Calculated properties

With r²SCAN+rVV10//rev-vdW-DF2, we obtain for the dissociation of adsorbed H₂O into adsorbed OH and H on C₂H₅-precovered Ru(101̄5) (5.9 C₂H₅ per nm²) (simulation cell of 1.35 nm² in the surface plane) (remark: not checked against measurements; the layer rearranges into a lower form than its reference; the layer has a lower arrangement that the search missed; the search may have missed a lower arrangement of the layer) a reaction energy (each species adsorbed separately) of -0.78 eV.
With HSE06-D3(BJ)//r²SCAN+rVV10, we obtain for the reaction Br* + H* → HBr(g) (recombinative desorption) at facing atoms of two dimer rows (Si-Br and Ge-H) on otherwise H-covered Si(001)-2×1 (2.36 nm² cell) (remark: not checked against measurements) a reaction energy (to the separated products) of 3.04 eV.
With r²SCAN+rVV10//rev-vdW-DF2, we obtain for the dissociation of adsorbed HCOOH into adsorbed HCOO and H on CH₂CHCH₂-precovered Mo(110) (2.7 CH₂CHCH₂ per nm²) (simulation cell of 1.12 nm² in the surface plane) (remark: not checked against measurements) a reaction energy (each species adsorbed separately) of -1.42 eV.
With rev-vdW-DF2 on r²SCAN+rVV10 geometries, we obtain for the reaction Si-H + HBr → Si-Br + H2 of one molecule with one Si-H bond in a-Si:H with 10 at.% H (H₁₂Si₁₀₈ model) (attack on Si at one representative 1.5 Å bond, its nearest-neighbour distances being 1.50 Å to H and 2.33, 2.35 and 2.48 Å to Si, with the outgoing H attached to 1 Si) (remark: the same calculation in r2SCAN+rVV10 missed its lab check on reaction energies; a learned potential made the glass; some cells of the glass have a lower form) a reaction energy (from the free gas and the empty glass, with the by-product removed to the gas, negative if favourable) of -0.41 eV.
With RPBE//rev-vdW-DF2, we obtain for the surface step Hacac(a) → acac(a) + H(a) on a CoSi₂(110) slab terminated by both Co and Si (Hacac: acetylacetone (enol), acac: acetylacetonate) (remark: not checked against measurements) a reaction energy (each species adsorbed separately) of -0.58 eV.
With ωB97M-V//r²SCAN+rVV10 with a CCSD(T) cluster correction, we obtain for the reaction O-H* + O-GeF3* → (O)2GeF2* + HF (later ligand exchange; following O-H* + GeF4 → O-GeF3* + HF; the grafted Ge is bonded to one O and one OH of the surface) on amorphous SiO₂ surface bearing 4.1 OH groups per nm² (1.45 nm² slab cell) (remark: not checked against measurements; one patch of a glass that a learned potential made) a reaction energy (to the separated products) of 0.50 eV, a reaction energy (to the adsorbed products, before desorption) of 0.36 eV and a desorption energy of the gaseous product of 0.15 eV.
Calculations on the reaction CH3N(CH3)CH2CH2NCH3* → CH3N(CH3)CH2CH2NCH2* + H* on Al-terminated Ni2Al3(10-11) with r²SCAN+rVV10//rev-vdW-DF2 (remark: not checked against measurements) yield a reaction energy (each species adsorbed separately) of -0.12 eV.
With rev-vdW-DF2//r²SCAN+rVV10, we obtain for the etch step (*NH)2(*O)Si(OH) + HF(g) + NH3(g) → (*NH)2(*O)SiF + H2O(g) + NH3(g) (HF replacing OH, with NH3 as the proton's relay) on amorphous Si₂N₂O with NH₂, OH and NH surface densities of 1.7, 3.4 and 3.4 nm⁻², respectively (at the Si atom initially bonded to two O (1.62, 1.66 Å) and two N (1.70, 1.73 Å), 1.62 Å bond cleaved, 1.18 nm² surface cell) (remark: not checked against measurements; its edge-sharing tetrahedra may be unusually reactive; one patch of a glass that a learned potential made; one site of one small amorphous model; the surface is metastable, as it has a lower form) a reaction energy (from the separated reactants to the separated products) of -0.25 eV, a reaction energy (from the separated reactants to the adsorbed products, before desorption) of -0.98 eV and a desorption energy of both gaseous products of 0.74 eV.
With RPBE//r²SCAN+rVV10, we obtain for the ligand transfer O* + COF2 → O-COF* + F*, which hands F to a top Zr atom (originally bonded to 6 O) on unmodified (1̄11) face of monoclinic-phase ZrO₂ (lateral cell area of 1.33 nm²) (remark: not checked against measurements; the ligand ends on another atom) a reaction energy (from the separated reactants to the product) of -1.91 eV.
With rev-vdW-DF2, we obtain for the reaction Mo(CO)5* → Mo(CO)4* + CO* on Mo/N-terminated β-Mo2N(001) (remark: this method puts whole depositions too far uphill; a bond is so stretched that an adsorbate may be little more than its pieces; a ligand is bound by another atom than usual) a reaction energy (each species adsorbed separately) of -0.14 eV.
Calculations on the bimolecular surface step between Rh(acac)* and O* on Rh(100) that yields Rh* + CH₃C(O)₂CHC(CH₃)O* (acac: acetylacetonate) with RPBE//rev-vdW-DF2 (remark: this method puts whole depositions too far uphill) yield a reaction energy (each species adsorbed separately) of 0.57 eV.
Calculations on the surface reaction HCO_ads → CH_ads + O_ads on RuAl(110), Al/Ru termination with optB88-vdW//rev-vdW-DF2 (remark: not checked against measurements) yield a reaction energy (each species adsorbed separately) of -0.87 eV.